{"formula": "a-InGaZnO4 containing one V_O (cooling rate = 270 K/ps)", "case": "EF at CBM, ½O2 as reference state, 168-atom structure no. 5", "xc": "HSE06 (relaxed in HSE06)", "remark": "a learned potential made the glass; not checked against measurements", "defect formation energy at the lowest-energy site, q = 0 [eV]": 2.08}
{"formula": "acac adsorbed on Sc/Si-terminated ScSi(010) (axes c < a < b)", "case": "acac: acetylacetonate", "xc": "RPBE//rev-vdW-DF2", "remark": "the same calculation in rev-vdW-DF2 missed its lab check; the program warned about an electronic state", "energy of formation from CH4(g), H2O(g) and H2(g) [eV]": 4.29}
{"formula": "3-layer stack of MoSi2N4 in AbBcBbA BcCaCcB CaAbAaC stacking", "case": "site order: bottom to top, uppercase = anion", "xc": "HSE06-D3(BJ) on r2SCAN+rVV10 geometries", "remark": "not checked against measurements", "electrostatic potential step Δφ across the slab (vacuum above minus below) [mV]": 252.7, "out-of-plane 2D polarization (positive upward) [pC/m]": 2.237}
{"formula": "amorphous SiO2 with 4.1 OH per nm²", "case": "etch step (*O)2SiF2 + H(g) → (*O)SiF2• + *OH (H• breaking the Si-O back bond, from the O side; once the site has reacted with 1 HF), at a site with one Si that starts bonded to F at 1.57, F at 1.58, O at 1.60 and O at 1.61 Å, whose 1.61 Å bond breaks, 1.45 nm² cell", "xc": "HSE06-D3(BJ)//r2SCAN+rVV10 with a CCSD(T) cluster correction", "remark": "not checked against measurements; one patch of a glass that a learned potential made; one site of one small amorphous model; the surface is metastable, as it has a lower form", "binding energy of the reactant to the surface (negative if bound) [eV]": 0.00, "product energy relative to the separated reactants [eV]": 0.63}
{"formula": "LuPtP", "sg": "P-6m2", "case": "r2SCAN lattice parameters and atomic positions", "xc": "HSE06 + Boltzmann transport with a constant mean free path", "remark": "not checked against measurements; the lattice has imaginary phonons at 295 K in one or more functionals", "orbital magnetoresistance with the field perpendicular to the current (three-axis average, field × mean free path = 100 T nm) [%]": 0.24, "orbital magnetoresistance with the field perpendicular to the current (three-axis average, field × mean free path = 1000 T nm) [%]": 12, "orbital Δρ/ρ (B ∥ I, three-axis average, Bℓ = 100 T nm) [%]": 0.036, "orbital Δρ/ρ (B ∥ I, three-axis average, Bℓ = 1000 T nm) [%]": 2.1}
{"formula": "V–I pair (neutral atoms, isolated)", "case": "lowest-lying state found, classical elastic scattering, repulsive part of the interaction, V initially at rest, vs. I lab kinetic energy", "xc": "scalar-relativistic r2SCAN", "remark": "not checked against measurements", "nuclear stopping cross section at 349 eV [eV Å²]": 678, "nuclear stopping cross section at 1047 eV [eV Å²]": 1240, "nuclear stopping cross section at 3491 eV [eV Å²]": 2120, "nuclear stopping cross section at 10474 eV [eV Å²]": 3290}
{"formula": "β-silicon nitride", "case": "substitutional C impurity at the Si site, charge -1, spin 1/2, about C1 symmetry, nucleus: Si with 4 N at 1.72 to 1.75 Å, 2.72 Å from the atom with the most spin", "xc": "r2SCAN on HSE06 geometries", "remark": "this charge is never the stable one; the isotropic part lacks core polarization", "Fermi-contact hyperfine coupling a for silicon-29 [MHz]": -49.6, "axial component b of the ²⁹Si hyperfine tensor (A∥ = a + 2b) [MHz]": -2.38}
{"formula": "elementary step BH3* → BH2* + H* on (CH3)3CN-covered Mo(110) with 2.9 preadsorbed (CH3)3CN per nm²", "case": "A = 1.75 nm²", "xc": "harmonic transition-state theory on r2SCAN+rVV10//rev-vdW-DF2", "remark": "the same calculation in rev-vdW-DF2 missed its lab check on clean surfaces' barriers; the barrier may be too high, as the path starts above the reactants' lowest state; any barrier to entering the layer is left out", "base-10 logarithm of the reaction probability per incident gas molecule at 300 °C, if not blocked by the layer": 0.0}
{"formula": "m-hafnium oxide", "case": "interstitial Cu, ground-state configuration in each charge state", "xc": "r2SCAN", "remark": "not checked against measurements", "lowest of the three principal elastic dipole components, charge -1, Fermi level pinned to the VBM (positive = lattice dilation) [eV]": 7.7, "elastic dipole tensor, middle principal component, q = -1, EF at VBM, positive if the defect expands the lattice [eV]": 12.3, "largest principal elastic dipole component, q = -1, Fermi level referenced to and set at the VBM (positive sign for lattice dilation) [eV]": 20.3}
{"formula": "rhenium segregated at the Mo(110)∥Si-terminated 3C-SiC(111) coincidence interface", "case": "solute coverage 1 atom per 0.84 nm², 6:5 coincidence cell, 19.5° rotation, SiC strained 2.3% and 0.2%", "xc": "PBEsol", "remark": "the same calculation in r2SCAN missed its lab check; an idealized interface, with no sites tried inside the SiC", "Rice-Wang strengthening energy per solute atom (positive = strengthening, negative = embrittling), solute remaining on the Mo surface [eV]": 0.08}
{"formula": "Mo2Ni6P3", "sg": "Pmmn", "case": "r2SCAN structure, axes a < c < b", "xc": "r2SCAN + spin-orbit coupling + Boltzmann transport with a constant mean free path", "remark": "the same calculation in r2SCAN missed its lab check", "single-band carrier concentration at 295 K from the absolute value of the mean RH [×10²² cm⁻³]": 1.18, "Hall mobility per nm of mean free path at 295 K [cm² V⁻¹ s⁻¹]": 2.32}
{"formula": "fcc Rh(111)/N-terminated rocksalt TiN(111)/fcc Rh(111) heterostructure with a TiN thickness of 15 atomic planes", "case": "stacking sequence from the bottom, 9:7:9 surface-cell match, coherency strain at most 1.2%, relative azimuthal rotation of close-packed rows between neighbours 19° then 19°, twin relationship between the leads", "xc": "PBEsol", "remark": "the same calculation in r2SCAN missed its lab check; an idealized interface", "work of adhesion between the TiN and the upper Rh [J/m²]": 2.48}
{"formula": "TS2 (Ge–Si bond cleavage, SiGe model cluster Ge(GeH3)2(OH)-SiH3, aqueous F⁻ etchant)", "case": "3 further explicit waters, etchant at 1 mol/L, direct path with no adduct; at this point: H transfer", "xc": "ωB97M-V/SMD//B3LYP-D4", "q_IAO(central Ge) [e]": 0.95, "intrinsic atomic orbital (IAO) charge of the departing silicon [e]": -0.02}
{"formula": "GeH4/Si(100)-p(2×2), clean surface with buckled dimers", "case": "coverage 0.85 per nm², reacted: split into GeH3 (on Si) and H (on Si), 1 Ge-H bond opened", "xc": "r2SCAN+rVV10", "remark": "this method missed its lab check; other products may be lower", "reactive adsorption energy from the gas (negative if exothermic) [eV]": -2.11}
{"formula": "amorphous In-Zn oxide (In:Zn = 1:3)", "case": "O atom (bonded to 1 In and 3 Zn at 1.96 to 2.32 Å), defect-free, quenched sample 2", "xc": "HSE06 on r2SCAN geometries", "remark": "such values missed their lab check; a learned potential made the glass", "¹⁷O NMR quadrupolar coupling parameter C_Q [MHz]": -2.22}
{"formula": "gaseous WSF3", "case": "name: trifluorosulfidotungsten", "xc": "ωB97X-D3(BJ)", "minimum F atomic spin population (Hirshfeld)": 0.04, "maximum Hirshfeld spin population ρs(F)": 0.05}